Simulation summary

one Hf atom on a free-standing 1H-MoSe<sub>2</sub> monolayer with an Se tetravacancy, two adjacent sites vacant in both the top and bottom faces, at the site of strongest binding by r²SCAN+rVV10 (remark: at its deepest site the atom has taken the place of one Mo, which it pushed off) => normal distance to the central plane of the 2D layer 0.34 Å, q<sub>Bader</sub>(Hf) 1.61 e, Hirshfeld atomic spin moment, Hf 0.00 Bohr magnetons, M<sub>tot</sub> 0.0 Bohr magnetons, d<sub>min</sub>(Hf–Mo) 2.57 Å, d<sub>min</sub>(Hf–Se) 2.62 Å
one C atom on free-standing graphene with a hole left by removing the six carbons of one ring, atom at the site where it lands by r²SCAN+rVV10 => d<sub>⊥</sub> from the sheet midplane 0.00 Å, q<sub>Bader</sub>(C) -0.03 e, magnetic moment in the PAW sphere of C 0.74 Bohr magnetons, shortest distance from the guest C to the sheet's C 1.46 Å, maximum atomic displacement in the sheet 0.25 Å, net spin magnetisation 2 Bohr magnetons
one Cl atom on free-standing monolayer h-BN with a four-atom hole (one N and its three neighbours) whose 6 rim atoms are replaced by O, atom at the site where it lands by r²SCAN+rVV10 => d<sub>⊥</sub> from the sheet midplane 2.49 Å, q<sub>Bader</sub>(Cl) -0.13 e, magnetic moment in the PAW sphere of Cl 0.64 Bohr magnetons, minimum Cl(guest)–O(sheet) distance 2.57 Å, maximum atomic displacement in the sheet 0.07 Å, net spin magnetisation 1 Bohr magnetons
one P atom on free-standing pristine monolayer 1H-WS2, at a site where it displaces an atom of the sheet by r²SCAN+rVV10 (remark: bonds of the sheet break open) => d<sub>⊥</sub> from the sheet midplane 1.55 Å, distance to the defect center projected onto the sheet plane 1.78 Å, minimum P(guest)–S(sheet) distance 1.94 Å, minimum P(guest)–W(sheet) distance 2.41 Å
one Sn atom on a free-standing 1H-WSe<sub>2</sub> monolayer with an Se tetravacancy, two adjacent sites vacant in both the top and bottom faces, saddle-point geometry for through-sheet diffusion by r²SCAN+rVV10 => normal distance to the central plane of the 2D layer 1.21 Å, q<sub>Bader</sub>(Sn) 0.04 e, Hirshfeld atomic spin moment, Sn 0.00 Bohr magnetons, M<sub>tot</sub> 0.0 Bohr magnetons, d<sub>min</sub>(Sn–W) 2.58 Å, energy cost of deforming the sheet 3.00 eV
one C atom on free-standing pristine monolayer 1H-WSe2, at a site where it displaces an atom of the sheet by r²SCAN+rVV10 (remark: bonds of the sheet break open) => d<sub>⊥</sub> from the sheet midplane 1.10 Å, distance to the defect center projected onto the sheet plane 1.91 Å, minimum C(guest)–Se(sheet) distance 1.82 Å, minimum C(guest)–W(sheet) distance 2.16 Å
one Sr atom on free-standing monolayer 1T-HfS2 with two S vacancies, one in each face and as close as they can be, at the transition state for passing through by r²SCAN+rVV10 => normal distance to the central plane of the 2D layer 1.83 Å, q<sub>Bader</sub>(Sr) 1.56 e, Hirshfeld atomic spin moment, Sr 0.00 Bohr magnetons, M<sub>tot</sub> 0.0 Bohr magnetons, d<sub>min</sub>(Sr–S) 2.94 Å, d<sub>min</sub>(Sr–Hf) 3.44 Å
1T-PtS<sub>2</sub> monolayer, free-standing, with adjacent upper-face and lower-face S vacancies at minimum separation and one Mo atom, at the site of strongest binding by r²SCAN+rVV10 (remark: at its deepest site the atom has taken the place of one Pt, which it pushed off; a lower state that displaces an atom of the sheet isn't counted) => normal distance to the central plane of the 2D layer 0.33 Å, Hirshfeld atomic spin moment, Mo 1.67 Bohr magnetons
one Sc atom on free-standing monolayer h-BN with a four-atom hole (one N and its three neighbours) whose 6 rim atoms each carry one H, at the transition state for passing through by r²SCAN+rVV10 => normal distance to the central plane of the 2D layer 0.09 Å, q<sub>Bader</sub>(Sc) 0.63 e, Hirshfeld atomic spin moment, Sc 0.77 Bohr magnetons, M<sub>tot</sub> 1 Bohr magnetons, d<sub>min</sub>(Sc–H) 2.24 Å, d<sub>min</sub>(Sc–N) 2.28 Å
one S atom on free-standing graphene with a Stone-Wales defect, where it lands by r²SCAN+rVV10 (remark: bonds of the sheet break open; new bonds form within the sheet; the atom heals the defect) => d<sub>⊥</sub> from the sheet midplane 1.98 Å, q<sub>Bader</sub>(S) -0.11 e, magnetic moment in the PAW sphere of S 0.00 Bohr magnetons, minimum S(guest)–C(sheet) distance 1.90 Å, maximum atomic displacement in the sheet 1.21 Å, net spin magnetisation 0.00 Bohr magnetons
one Sr atom on free-standing monolayer 1H-MoS2 with Nb in place of one Mo, where it lands by r²SCAN+rVV10 (remark: this method missed its lab check) => normal distance to the central plane of the 2D layer 3.56 Å
Zn single atom on defective free-standing 1H-MoTe<sub>2</sub> monolayer with one missing Mo atom, at the relaxed adatom position by r²SCAN+rVV10 (remark: this method missed its lab check) => normal distance to the central plane of the 2D layer 3.51 Å
single Cr adatom on free-standing pristine monolayer 1H-MoS<sub>2</sub> under 4% biaxial tensile strain, at the relaxed adatom position by r²SCAN+rVV10 (remark: this method missed its lab check) => normal distance to the central plane of the 2D layer 2.84 Å
single Pt adatom on free-standing pristine monolayer 1H-WSe<sub>2</sub> under 2% biaxial tensile strain, saddle-point geometry for through-sheet diffusion by r²SCAN+rVV10 (remark: the top is a crossing of two electronic states) => normal distance to the central plane of the 2D layer 1.13 Å, q<sub>Bader</sub>(Pt) -0.43 e, Hirshfeld atomic spin moment, Pt 0.03 Bohr magnetons, M<sub>tot</sub> 0.0 Bohr magnetons, d<sub>min</sub>(Pt–Se) 2.36 Å, d<sub>min</sub>(Pt–W) 2.49 Å